Relaxed structures from a DFT study of the etch step (*Ge)2GeBr2 → the surface without it + GeBr2(g) (GeBr2 leaving; once the site has reacted with 1 Br2) on Ge(100)-(2×1), with one Br on each dimer atom

They can include metastable forms, forms that only their symmetry keeps from distorting, and reference structures, such as a clean host or a free molecule. Many lattices were held, and may come from another functional. Learned potentials proposed many of the starting structures, and made any amorphous part.

A slab (10 Br, 56 Ge and 16 H atoms), relaxed in r2SCAN+rVV10 with the first 32 atoms held:
82
Lattice="11.3135 0 0 0 11.3135 0 0 0 27.5" pbc="T T F"
H 3.68 0.85 6.01
H 9.33 0.85 6
H 4.81 1.98 6.01
H 10.47 1.98 6
H 0.85 3.67 6
H 6.51 3.68 6.01
H 1.98 4.81 6
H 7.64 4.81 6.01
H 3.67 6.5 6
H 9.33 6.51 6.01
H 4.81 7.64 6
H 10.46 7.64 6.01
H 0.85 9.33 6.01
H 6.5 9.33 6
H 1.98 10.46 6.01
H 7.64 10.47 6
Ge 2.83 0 6.94
Ge 8.49 0 6.94
Ge 0 2.83 6.94
Ge 5.66 2.83 6.94
Ge 2.83 5.66 6.94
Ge 8.49 5.66 6.94
Ge 0 8.49 6.94
Ge 5.66 8.49 6.94
Ge 1.41 1.41 8.35
Ge 7.07 1.41 8.35
Ge 4.24 4.24 8.35
Ge 9.9 4.24 8.35
Ge 1.41 7.07 8.35
Ge 7.07 7.07 8.35
Ge 4.24 9.9 8.35
Ge 9.9 9.9 8.35
Ge 5.662 0 9.748
Ge 8.477 8.482 9.747
Ge 11.289 0.021 9.762
Ge 2.799 2.843 9.781
Ge 8.506 2.813 9.76
Ge 0.027 5.636 9.782
Ge 5.631 5.669 9.76
Ge 2.847 8.461 9.757
Ge 4.231 1.407 11.131
Ge 7.072 4.244 11.105
Ge 9.909 7.077 11.129
Ge 1.412 9.897 11.089
Ge 9.902 1.429 11.249
Ge 4.233 7.055 11.246
Ge 7.068 9.897 11.171
Ge 1.414 4.24 11.299
Ge 2.781 0 12.499
Ge 5.713 2.782 12.495
Ge 8.432 5.702 12.496
Ge 0.044 8.479 12.502
Ge 5.612 8.556 12.628
Ge 8.52 11.237 12.626
Ge 11.245 2.866 12.766
Ge 2.89 5.619 12.768
Ge 6.965 1.245 13.948
Ge 7.166 7.228 13.941
Ge 1.483 1.419 14.048
Ge 4.086 9.892 14.025
Ge 10.043 9.9 14.023
Ge 4.462 4.15 14.077
Ge 9.675 4.335 14.087
Ge 1.333 7.06 14.059
Ge 5.058 0.399 15.287
Ge 3.4 2.312 15.311
Ge 10.723 6.182 15.329
Ge 9.056 8.088 15.288
Ge 2.212 8.95 15.333
Ge 0.601 10.852 15.333
Ge 8.142 2.795 15.37
Ge 5.991 5.683 15.37
Br 9.752 1.87 16.697
Br 4.384 6.643 16.672
Br 6.348 2.82 16.986
Br 7.773 5.666 16.993
Br 2.815 2.971 17.446
Br 8.712 9.049 17.366
Br 5.371 10.773 17.38
Br 11.285 5.573 17.485
Br 0.624 0.005 17.626
Br 2.203 8.489 17.627

A slab (10 Br, 56 Ge and 16 H atoms), relaxed in r2SCAN+rVV10 with the first 32 atoms held:
82
Lattice="11.3135 0 0 0 11.3135 0 0 0 27.5" pbc="T T F"
H 3.68 0.85 6.01
H 9.33 0.85 6
H 4.81 1.98 6.01
H 10.47 1.98 6
H 0.85 3.67 6
H 6.51 3.68 6.01
H 1.98 4.81 6
H 7.64 4.81 6.01
H 3.67 6.5 6
H 9.33 6.51 6.01
H 4.81 7.64 6
H 10.46 7.64 6.01
H 0.85 9.33 6.01
H 6.5 9.33 6
H 1.98 10.46 6.01
H 7.64 10.47 6
Ge 2.83 0 6.94
Ge 8.49 0 6.94
Ge 0 2.83 6.94
Ge 5.66 2.83 6.94
Ge 2.83 5.66 6.94
Ge 8.49 5.66 6.94
Ge 0 8.49 6.94
Ge 5.66 8.49 6.94
Ge 1.41 1.41 8.35
Ge 7.07 1.41 8.35
Ge 4.24 4.24 8.35
Ge 9.9 4.24 8.35
Ge 1.41 7.07 8.35
Ge 7.07 7.07 8.35
Ge 4.24 9.9 8.35
Ge 9.9 9.9 8.35
Ge 8.531 2.779 9.744
Ge 11.297 0.013 9.764
Ge 2.814 2.841 9.755
Ge 0.007 5.638 9.791
Ge 5.623 5.686 9.755
Ge 2.818 8.492 9.756
Ge 8.466 8.494 9.755
Ge 5.671 11.305 9.791
Ge 7.091 4.222 11.026
Ge 4.24 1.449 11.147
Ge 9.858 7.067 11.144
Ge 1.395 9.913 11.142
Ge 1.434 4.215 11.247
Ge 4.205 7.105 11.217
Ge 7.092 9.876 11.246
Ge 9.919 1.391 11.261
Ge 2.815 0.037 12.525
Ge 5.69 2.92 12.491
Ge 8.396 5.616 12.496
Ge 11.268 8.493 12.52
Ge 0.045 2.79 12.717
Ge 2.85 5.651 12.684
Ge 5.661 8.457 12.685
Ge 8.517 11.264 12.715
Ge 7 1.439 13.944
Ge 9.869 4.301 13.95
Ge 4.613 4.53 14.024
Ge 6.776 6.689 14.026
Ge 1.324 7.087 13.989
Ge 4.219 9.976 13.995
Ge 1.547 1.408 14.145
Ge 9.902 9.764 14.142
Ge 2.395 8.903 15.2
Ge 5.152 0.563 15.273
Ge 3.539 2.54 15.283
Ge 8.382 2.918 15.284
Ge 10.744 6.145 15.281
Ge 8.777 7.77 15.274
Ge 0.625 10.687 15.393
Br 9.636 1.649 16.74
Br 7.049 4.269 16.68
Br 3.093 8.079 17.252
Br 5.773 0.033 17.432
Br 11.225 5.515 17.444
Br 3.009 2.99 17.483
Br 8.422 8.358 17.485
Br 0.55 10.791 17.714
Ge 5.713 6.285 18.906
Br 3.774 5.853 20.168
Br 7.387 5.962 20.508

A slab (8 Br, 55 Ge and 16 H atoms), relaxed in r2SCAN+rVV10 with the first 32 atoms held:
79
Lattice="11.3135 0 0 0 11.3135 0 0 0 27.5" pbc="T T F"
H 3.68 0.85 6.01
H 9.33 0.85 6
H 4.81 1.98 6.01
H 10.47 1.98 6
H 0.85 3.67 6
H 6.51 3.68 6.01
H 1.98 4.81 6
H 7.64 4.81 6.01
H 3.67 6.5 6
H 9.33 6.51 6.01
H 4.81 7.64 6
H 10.46 7.64 6.01
H 0.85 9.33 6.01
H 6.5 9.33 6
H 1.98 10.46 6.01
H 7.64 10.47 6
Ge 2.83 0 6.94
Ge 8.49 0 6.94
Ge 0 2.83 6.94
Ge 5.66 2.83 6.94
Ge 2.83 5.66 6.94
Ge 8.49 5.66 6.94
Ge 0 8.49 6.94
Ge 5.66 8.49 6.94
Ge 1.41 1.41 8.35
Ge 7.07 1.41 8.35
Ge 4.24 4.24 8.35
Ge 9.9 4.24 8.35
Ge 1.41 7.07 8.35
Ge 7.07 7.07 8.35
Ge 4.24 9.9 8.35
Ge 9.9 9.9 8.35
Ge 8.531 2.778 9.742
Ge 11.296 0.014 9.762
Ge 2.814 2.843 9.755
Ge 0.006 5.637 9.792
Ge 5.622 5.688 9.753
Ge 2.816 8.493 9.755
Ge 8.467 8.495 9.755
Ge 5.671 11.304 9.791
Ge 7.09 4.222 11.019
Ge 4.24 1.45 11.144
Ge 9.861 7.069 11.145
Ge 1.394 9.915 11.138
Ge 1.434 4.215 11.249
Ge 4.205 7.107 11.214
Ge 7.096 9.878 11.248
Ge 9.921 1.392 11.26
Ge 2.816 0.037 12.519
Ge 5.694 2.918 12.486
Ge 8.393 5.617 12.488
Ge 11.274 8.494 12.52
Ge 0.045 2.789 12.719
Ge 2.858 5.645 12.681
Ge 5.665 8.454 12.681
Ge 8.523 11.267 12.717
Ge 7.011 1.449 13.941
Ge 9.863 4.3 13.944
Ge 4.626 4.532 14.024
Ge 6.775 6.683 14.024
Ge 1.335 7.086 13.984
Ge 4.224 9.977 13.982
Ge 1.552 1.405 14.145
Ge 9.906 9.761 14.144
Ge 2.416 8.896 15.201
Ge 5.165 0.564 15.258
Ge 3.549 2.535 15.278
Ge 8.371 2.94 15.295
Ge 10.747 6.148 15.261
Ge 8.775 7.765 15.278
Ge 0.636 10.676 15.395
Br 9.651 1.654 16.722
Br 7.049 4.263 16.702
Br 3.223 8.09 17.22
Br 5.801 0.049 17.416
Br 11.257 5.508 17.419
Br 2.992 2.931 17.486
Br 8.384 8.327 17.486
Br 0.542 10.767 17.719
